Compound  Case  Functional  Remark  CBM depth below vacuum [eV]
GeSb2Se2Te2  two-dimensional crystal  HSE06@PBE  doubtful  3.85
ZrPtS4  two-dimensional crystal, +2% in-plane uniaxial strain perpendicular to the shortest lattice vector, other dimensions fixed  PBEsol  -  5.23
W2SSe3  sheet, +0.8% uniaxial strain in its plane, at right angles to a shortest lattice vector  PBEsol  doubtful  3.78
CrOBr  sheet, -3% biaxial strain in its plane  r2SCAN  -  4.48
CaZnBr4  two-dimensional crystal  PBE  -  3.84
SnO  sheet, +4% uniaxial strain along a shortest lattice vector, other dimensions held  PBEsol  -  2.60
LaOBiS2  two-dimensional crystal, biaxially strained in plane by +1.6%  revPBE+D3(BJ)  -  4.27
GeS  sheet, +1% biaxial strain in its plane  MS2  -  3.36
AgPb4O4Cl  sheet, +1% biaxial strain in its plane  r2SCAN+rVV10  -  2.76
YAsSe2Te  sheet  PBE  doubtful  5.61
SnPt2Se3S3  two-dimensional crystal  r2SCAN+D3(BJ)  doubtful  5.47
HfS2  two-dimensional crystal  LDA  -  5.41